DFT results

With MACE-MPA-0 (machine-learned potential), we obtain for Co3Mn in Pm-3m (+0.5% biaxial strain in the (001) plane) an E(ε) − E(0) of 0.278 meV atom⁻¹ and an average in-plane stress (σ_xx + σ_yy)/2 (tensile > 0) of 0.778 GPa.